First-principles data

Compound, Symmetry, Functional, Heat of formation [eV/atom]
Sc2GeS5, No. 44, r2SCAN+rVV10, -1.51
Ti4ON4, Cm, r2SCAN, -2.06
MnCo2CuInSi, No. 160, r2SCAN, -0.21
RhZn3Sb3, No. 6, r2SCAN+rVV10, -0.19